At the r2SCAN+rVV10 level, CsSc2S3 (P-3m1) shows a ρ_calc of 3.91 g/cc, an energy above the convex hull of competing phases of 7 meV/atom, a cohesive energy (E_coh) of 5.13 eV/atom and a DOS at the Fermi level of 0.29 per eV per atom. According to r2SCAN+U+rVV10, WMoO6 (Pmn2_1) has a rigidity modulus of 56 GPa and a Young modulus of 132 GPa. At the r2SCAN level, CaPb2MgO6 (R-3) shows a heat of formation of -1.85 eV/atom. According to r2SCAN, Zr5Zn4 (Im-3m) has a total magnetic moment per atom of 0.00 μ_B/atom. At the r2SCAN level, TiNi15Cu14H16 (P4) shows a total magnetic moment per atom of 0.00 μ_B/atom. According to r2SCAN, D022 vanadium trialuminide (I4/mmm) has a rigidity modulus of 111 GPa and a Young modulus of 260 GPa. According to HSE06, Be4TeSe3 (Pmn2_1) (carriers: holes) has a HSE06 hole effective mass along the lightest direction of 0.33 mₑ, a largest eigenvalue of the HSE06 hole effective mass tensor of 1.08 mₑ, an assured m*_DOS,h (HSE06) of 0.51 mₑ, a hole Fermi surface complexity factor (HSE06) of 1.0, an assured valence-band Fermi surface complexity factor Nv*K* from HSE06 of 1.0 and a HSE06 minimum direct VB1–VB2 splitting near the VBM of 0.10 eV. According to PBEsol, ZrAg6Al2 (I4/mmm) has a ρ_calc of 8.64 g/cc, an energy above the convex hull of competing phases of 49 meV/atom and a DOS at the Fermi level of 0.33 per eV per atom.